First-principles data

- galena (lead sulfide) (Fm-3m, No. 225): GGA-PBEsol calculated direct band gap 0.199 eV [expt.: smallest direct gap 0.41 eV (rocksalt, 300 K)]
- half-Heusler ZrCoSb (F-43m): r2SCAN0 calculated direct band gap 3.418 eV
- rock-salt magnesium sulfide: GGA-PBEsol calculated direct band gap 3.706 eV
- zinc-blende AlAs (F-43m): HSE06@PBE calculated direct band gap 2.807 eV [expt.: smallest direct gap 3.02 eV (zincblende, 300 K)]